Calculated properties

| Formula | Space group | Functional | Result |
|---|---|---|---|
| orthorhombic Be1 Cs1 H4 K1 | Cmcm, orthorhombic | r2SCAN + spin-orbit coupling | hole-band spin splitting 0.00 meV; VB spin-splitting coefficient α 0.00 eV Å; spin-orbit-induced spin splitting in the conduction band 0.00 meV; conduction-band spin-splitting constant α 0.00 eV Å |
| trigonal O6 Pt1 Ra1 Te1 | P312, trigonal | r2SCAN + spin-orbit coupling | hole-band spin splitting 200 meV; spin-orbit-induced spin splitting in the conduction band 100 meV |
| orthorhombic O7 Tc2 | Pbca, orthorhombic | r2SCAN + spin-orbit coupling | hole-band spin splitting 0.00 meV; VB spin-splitting coefficient α 0.00 eV Å; spin-orbit-induced spin splitting in the conduction band 0.00 meV; conduction-band spin-splitting constant α 0.00 eV Å |
| hexagonal Bi1 Ca1 F6 K1 | P6̄, hexagonal | r2SCAN + spin-orbit coupling | hole-band spin splitting 0.00 meV; spin-orbit-induced spin splitting in the conduction band 180 meV |
| orthorhombic perovskite NaZnF₃ | - | r2SCAN + spin-orbit coupling | hole-band spin splitting 0.00 meV; VB spin-splitting coefficient α 0.00 eV Å; spin-orbit-induced spin splitting in the conduction band 0.00 meV; conduction-band spin-splitting constant α 0.00 eV Å |
| tetragonal ordered KMgSb₀.₅P₀.₅ | P4mm, tetragonal | r2SCAN + spin-orbit coupling | hole-band spin splitting 0.00 meV; spin-orbit-induced spin splitting in the conduction band 0.00 meV; conduction-band spin-splitting constant α 0.12 eV Å |
| C12H11BrO4 | P-1 | r2SCAN + spin-orbit coupling | hole-band spin splitting 0.00 meV; VB spin-splitting coefficient α 0.00 eV Å; spin-orbit-induced spin splitting in the conduction band 0.00 meV; conduction-band spin-splitting constant α 0.00 eV Å |
| Cs3K(TeO3)2 | P-3m1 | r2SCAN + spin-orbit coupling | hole-band spin splitting 0.00 meV; VB spin-splitting coefficient α 0.00 eV Å; spin-orbit-induced spin splitting in the conduction band 0.00 meV; conduction-band spin-splitting constant α 0.00 eV Å |